[r2SCAN] Mn₂Pt₃Ni₅ in P4/mmm: DOS within ~0.4 eV of E_F = 0.824 states/eV per atom, degree of spin polarisation around E_F = -47.63 %, largest atomic spin magnetic moment = 3.771 Bohr magnetons
[TASK] (010) CsRbIn₂O₂ surface in Cm, 7.1 Å thin film (remark: doubtful: the cells may differ in a second way, such as a distortion that only some of them made, so their differences needn't come from the stated change): VBM depth below vacuum = 3.18 eV
[r2SCAN] IrCo2Pt in P4/nmm, Ag substituting for Pt, 1 in 8: DOS within ~0.4 eV of E_F = 0.872 states/eV per atom, degree of spin polarisation around E_F = -40.49 %, net magnetic moment of the simulation cell (spin only) = 41.84 Bohr magnetons, largest atomic spin magnetic moment = 2.116 Bohr magnetons
[r2SCAN+SOC] Y₂Pd₃RhGe₄ in C222, Cu_Pd defect (4-fold site), 1 of 9 replaced: DOS within ~0.4 eV of E_F = 0.478 states/eV per atom